Calculated properties

NbMo(1 0 0) slab (Cmmm), 12.8 Å film | PET-OMat-S (machine-learned potential) | surface formation energy: 2.8 J m-2
In2AlSb3 (I-4m2) | PBE+D3(BJ) | theoretical band gap: 0.3 eV
simple cubic Ge (Pm-3m), (111) surface, 4.6 Å film | DFT (PBE) | work function Φ: 3.5 eV; vs lab value: Ge (Fd-3m): work function = 4.8 eV (single crystal, (111) face, p-type)
In2AlAs3 (P3m1), Si replacing As (site 5 of 6), 1 in 24 | DFT (PBE) (remark: doubtful: the moment doesn't fit the electron count, so bands are partly filled on this k-mesh) | net magnetic moment of the simulation cell (spin only): 0.555 μ_B | largest single-site spin moment (m_max): 0.072 μ_B
FeB-type TiB(0 0 1) slab, 11.3 Å film | DFT-LDA (remark: doubtful: it includes the strain energy of another functional's geometry) | surface formation energy: 3.5 J m-2
L11 PtCu(10-10) slab (R-3m), 3.9 Å film | DFT (PBE) | N(E) within ~0.2 eV of EF: 0.839 states/eV per atom
CsCl-type LiAg (Pm-3m), (110) surface, 9.0 Å film | r2SCAN meta-GGA (remark: doubtful: it includes the strain energy of another functional's geometry) | surface formation energy: 0.7 J m-2
Y2Th6P15Cl (Cm) | optB88-vdW (remark: doubtful: the average over energy may be far from the value at the Fermi level itself, and can even change the other way) | N(E) within ~0.4 eV of EF: 0.187 states/eV per atom
Sb2SeTe2 (Pm), atomically thin sheet, 1 layer | DFT-LDA (remark: doubtful: it includes the strain energy of another functional's geometry) | ΔEf: -0.1 eV/atom
Zn4Se3S (P-43m) | PBEsol+D3(BJ) | ΔEf: -0.7 eV/atom
MgAl7 (R-3m) | SevenNet-0 (machine-learned potential) (remark: doubtful: it relaxed to a cell whose proportions differ from the given one's by over 8%) | volume: 17 Å³/atom
NaCuO2 (C2/m), (010) surface, 6.9 Å film | DFT (PBE) | surface formation energy: 1.6 J m-2